{"compound": "Ni5Si", "space_group": "Cmmm", "method": "DFT (r2SCAN)", "net spin moment [Bohr magnetons per atom]": 0.31}
{"compound": "ordered Mg0.75Cd0.25O", "space_group": "P-43m, cubic", "method": "DFT (PBEsol)", "lowest zone-center optical phonon frequency (negative if imaginary) [cm-1]": 136.3, "orientationally averaged electronic relative permittivity ε_r,∞": 3.653, "orientationally averaged refractive index in the long-wavelength limit": 1.911, "birefringence n_∥ − n_⊥ relative to the optic axis": 0.000}
{"compound": "Pb2GaNbO6", "space_group": "P4/mmm", "method": "optB88-vdW", "calculated lowest direct band-gap energy E_dir [eV]": 1.209}
{"compound": "LaSc5O9", "space_group": "Cm, monoclinic", "system": "uniaxial strain ∥ [010]: -2.4%, transverse dimensions constant", "method": "DFT (PBEsol)", "energy difference ΔE with respect to the unstrained lattice [meV per atom]": 6.356, "uniaxial stress (+ tensile, − compressive) [GPa]": -7.369}